Compound & Space group & Functional & Result \\
\hline
BaCaNiF7 & P21/c & r2SCAN+U & distance to the next valence band of its spin 0.00 eV \\
CoCl2·2H2O & C2/m & r2SCAN+U+rVV10 & distance to the next valence band of its spin 0.12 eV \\
PbMnF6 & Fm-3m & r2SCAN+U & distance to the next valence band of its spin 0.75 eV \\
Ba2NdRuO6 & Fm-3m & r²SCAN & distance to the next valence band of its spin 0.25 eV \\
Ca2WMoO6 & P21/c & r2SCAN+U & distance to the next valence band of its spin 0.08 eV \\
TlWBr3Cl3 & Cm & r2SCAN+U+rVV10 & distance to the next valence band of its spin 0.47 eV \\
CaAgFeF6 & P42nm & r2SCAN+U & distance to the next valence band of its spin 0.00 eV \\
CaYO2(O2) & Cm & r²SCAN & distance to the next valence band of its spin 0.21 eV \\
AgCu2F5 & Cmcm & r²SCAN & distance to the next valence band of its spin 0.00 eV \\
K2NiVSe4 & Fddd & r2SCAN+rVV10 & distance to the next valence band of its spin 0.09 eV \\
MgFe2NbO6 & P1 & r2SCAN+U & distance to the next valence band of its spin 1.40 eV; distance to the valence top of the other spin 1.04 eV \\
C35H24Cu2N2O14 & P-1 & r2SCAN+rVV10 & distance to the next valence band of its spin 0.56 eV \\